Compound & Symmetry & System & Theory & Remark & Result \\
\hline
polar orthorhombic (Pca21) ZrO2 with Mg on 3.12% of the cation sites and compensating vacancies on 1.56% of the O sites & - & clamped to the polar phase's (001) plane at +1% biaxial strain, in its own lowest orientation, one quasi-random Zr31MgO63 cell & DFT (PBEsol) & not checked against measurements & shortest edge of the pseudocubic cell 5.024 Å; middle edge of the pseudocubic cell 5.099 Å; longest edge of the pseudocubic cell 5.300 Å \\
tetragonal magnesium fluoride & - & arsenic-on-fluorine substitution & r2SCAN with HSE06 band edges & an unsure finite-size correction; such peaks were too low in GaN & emission peak if radiative (electron capture at charge +2) 2.04 eV \\
layered hexagonal (held flat) GaN with Ge on 12.5% of the cation sites and compensating vacancies on 4.17% of the cation sites & - & stress-free, one quasi-random Ga40Ge6N48 cell & r2SCAN+rVV10 & not checked against measurements & energy relative to the wurtzite phase 424.1 meV per formula unit \\
B33 HfPt & Cmcm & geometry optimized at the r²SCAN level, axis convention a < c < b & LAK & the lattice has imaginary phonons at 295 K in one or more functionals & product ρλ of resistivity and mean free path (constant mean free path, along a) 13.0 ×10⁻¹⁶ Ω m²; product ρλ of resistivity and mean free path (constant mean free path, along b) 20.1 ×10⁻¹⁶ Ω m²; product ρλ of resistivity and mean free path (constant mean free path, along c) 20.1 ×10⁻¹⁶ Ω m²; product ρλ of resistivity and mean free path (constant mean free path, from the conductivity's mean over directions) 17.0 ×10⁻¹⁶ Ω m² \\
the gas-phase ion-pair formation e⁻ + P(OMe)3 → P(OMe)2⁺ + OCH3⁻ + e⁻ & - & - & ωB97M-V//ωB97X-D3(BJ) & not checked against measurements & thermochemical threshold energy at 0 K 8.84 eV \\
the aqueous cleavage of the Si-O bond of SiF3-OGe(OH)3 (a cluster model of SiGe's oxide) by H3PO4 & - & 3 further explicit waters, etchant at 1 mol/L, associative path & ωB97M-V/C-PCM//B3LYP-D4 & this method missed its lab check & Gibbs energy of the fourth intermediate relative to the separated reactants (adduct, 25 °C) 25.6 kJ/mol; Gibbs energy of the fifth transition state relative to the separated reactants (Si-O breaks, 25 °C) 42.5 kJ/mol; Gibbs energy of the product complex relative to the separated reactants (25 °C) 36.4 kJ/mol \\
MoSi2 & I4/mmm & randomly placed Ge atoms on Si sites, 12.2 per 100 lattice sites, or 18% of the Si sites & r2SCAN on PBEsol geometries & - & rough share of the projected density of states at the Fermi level (on Mo) 83 %; rough share of the projected density of states at the Fermi level (on Si) 12 %; rough share of the projected density of states at the Fermi level (on Ge) 5 % \\
amorphous SiOCN network in which 11% of the atoms are hydrogen (simulation cell Si$_{40}$O$_{40}$N$_{18}$C$_{10}$H$_{14}$) & - & reaction Si-N + NH3 → Si-NH2 + H-N of one molecule with one Si-N bond, local environment of one typical 1.77 Å bond: 1 O, 2 N and 1 C around the attacked Si, 3 Si around the departing N, with angles of 107° and 122° to the bond at the latter & r2SCAN+rVV10 & the glass is a bond-switching model & calculated gap of the cell at Γ (before the molecule comes) 4.68 eV; calculated gap of the cell at Γ (with the molecule beside it, before it reacts) 4.64 eV; calculated gap of the cell at Γ (in the product) 4.10 eV \\